When InScAl6N8 (P3m1) is calculated with GW (G₀W₀@r2SCAN), the calculated E<sub>g</sub> is 2.85 eV.
When CaPd<sub>2</sub>AsP<sub>3</sub> (#44) (-1.2% biaxial strain in the (001) plane) is calculated with r2SCAN meta-GGA, the calculated E<sub>g</sub> is 0.00 eV.
We ran HSE06 hybrid DFT on Cd2PbS2Se (P1) (on the lattice of Cd2HgS2Se) and found that its calculated E<sub>g</sub> is 1.44 eV.
We ran GAM on In<sub>5</sub>AlP<sub>4</sub>Sb<sub>2</sub> (#156) (+1.5% uniaxial strain along [1-100]) and found that its calculated E<sub>g</sub> is 0.00 eV.
When YSbS<sub>4</sub> (#10) is calculated with r2SCAN+D3(BJ) (remark: doubtful: the gap is so narrow that the bands may be crossed or inverted), the calculated E<sub>g</sub> is 0.08 eV.
When Ba3Cu2O5 (Immm) is calculated with HISS, the calculated E<sub>g</sub> is 0.00 eV.
When CdAl<sub>2</sub>SeTe<sub>3</sub> (#1) is calculated with HSE06 hybrid DFT, the calculated E<sub>g</sub> is 2.52 eV.
We ran PBEsol+DMFT on CrIr<sub>3</sub> (#221) (+1.5% biaxial strain in the (110) plane, other dimensions held) and found that its calculated E<sub>g</sub> is 0.00 eV.